Simulation summary

PET-OMat-S (machine-learned potential) gives Cu8Ni4In3Sn [I4mm] a K<sub>0</sub> of 126 GPa.

r2SCAN+rVV10 gives the (100) LaFe<sub>2</sub>PN surface [Cmcm, No. 63] (5.6 Å film) a vacuum work function of 3.7 eV.

vdW-DF3-opt2 gives Ti substituting for Ta in D022 TaPd3 [I4/mmm] (1 in 9) (remark: doubtful: it includes the strain energy of another functional's geometry) a ΔE<sub>sub</sub> of -0.6 eV.

rev-vdW-DF2 gives the (010) GaAl<sub>4</sub>P<sub>2</sub>Sb<sub>3</sub> surface [Cm, No. 8] (6.2 Å film) a calculated energy band gap of 0.2 eV.

r2SCAN+rVV10 predicts that Ge2SbTe3 [P21/m] has a DOS near E<sub>F</sub> (about ±0.4 eV) of 0.246 states/eV per atom.

r²SCAN predicts that Ca<sub>8</sub>Mg<sub>2</sub>Rh [C2/m, No. 12] has a mean atomic volume of 34 Å^3/atom.

HISS predicts that a neutral Cu<sub>Ru</sub> center in RuCu<sub>3</sub>Zn<sub>4</sub> [P4/mmm, No. 123] (32-atom cell) has a DOS near E<sub>F</sub> (about ±0.4 eV) of 0.241 states/eV per atom.

HSE06 predicts that Fe<sub>2</sub>Sc<sub>4</sub>Si<sub>3</sub>Ge [Cm, No. 8] has a calculated energy band gap of 0.0 eV.

SevenNet-0 (machine-learned potential) predicts that PbGe<sub>3</sub>Si<sub>4</sub>C<sub>4</sub>Sn<sub>4</sub> [C2, No. 5] has a ΔH<sub>f</sub> of 0.5 eV/atom.

HISS gives the (101) surface of Pt4NiAg [P4/mmm] (10.7 Å film) a total magnetic moment per atom of 0.3 μB/atom.

r²SCAN predicts that a neutral Cu<sub>i</sub> center in BaCu<sub>2</sub>O<sub>3</sub> [Cmmm, No. 65] (36-atom cell) has a DOS near E<sub>F</sub> (about ±0.4 eV) of 0.303 states/eV per atom.

r2SCAN+D3(BJ) predicts that a neutral Hf vacancy (site 4 of 4) in Hf4Se7Te [P3m1] (36-atom cell) has a DOS near E<sub>F</sub> (about ±0.4 eV) of 0.293 states/eV per atom.

PBEsol gives a Hg<sub>In</sub> center in NaInSe<sub>2</sub> [R-3m, No. 166] (1 in 7) a ΔE<sub>sub</sub> of 2.0 eV.

AM05 predicts that Y5NiAu4 [P4/mmm] (remark: doubtful: it includes the strain energy of another functional's geometry) has a ΔH<sub>f</sub> of -0.7 eV/atom.

HSE06 predicts that a nanosheet of cobalt trichloride [P-31m, No. 162] (3 layers) has a calculated minimum direct energy gap of 3.419 eV.

r²SCAN gives the (001) surface of MoRh2 [Pnma] (4.1 Å film) an average distance from each atom to its closest neighbor of 2.506 Å, a distance between the top and bottom atomic planes of the slab of 2.790 Å and a shortest interatomic distance d<sub>min</sub> of 2.476 Å.

r²SCAN gives the (110) YScPd<sub>2</sub> surface [P4/mmm, No. 123] (4.7 Å film) a γ<sub>surf</sub> of 1.1 J m-2.

r²SCAN gives Bi substituting for Te in PdTe [R3m] (16.7% Bi) a DOS near E<sub>F</sub> (about ±0.4 eV) of 0.376 states/eV per atom.

r²SCAN predicts that the (001) surface of FeTi2O5 [Cmcm] (10.0 Å film) has a max. atomic spin moment m<sub>s</sub> of 3.467 μB.

PET-OMat-S (machine-learned potential) predicts that the (100) Ba<sub>2</sub>HgSb<sub>2</sub> surface [Cmc2<sub>1</sub>, No. 36] (7.3 Å film) has a γ<sub>surf</sub> of 0.4 J m-2.

OFR2 predicts that the (110) facet of perite (PbBiO<sub>2</sub>Cl) (15.3 Å film) (remark: doubtful: it includes the strain energy of another functional's geometry) has a γ<sub>surf</sub> of 0.4 J m-2.

r²SCAN gives Zr<sub>3</sub>ScCo<sub>8</sub>Al<sub>4</sub> [Pm-3m, No. 221] a DOS near E<sub>F</sub> (about ±0.4 eV) of 0.429 states/eV per atom, a spin polarisation of the electronic states near the Fermi level of 26.28 %, a Voigt–Reuss–Hill shear modulus of 80.46 GPa, a Young's modulus (Voigt–Reuss–Hill average) of 204.6 GPa, an elastic tensor component C<sub>11</sub> of 250.2 GPa and an elastic tensor component C<sub>12</sub> of 98.80 GPa.

AM05 gives the (101) K<sub>3</sub>OBr surface [P4/mbm, No. 127] (10.6 Å film) an ionization potential of 1.1 eV.

SCAN+rVV10 gives the (001) SrMg<sub>4</sub>Ag<sub>2</sub> surface [P4<sub>2</sub>/mnm, No. 136] (6.8 Å film) (remark: doubtful) a DOS near E<sub>F</sub> (about ±0.2 eV) of 0.491 states/eV per atom.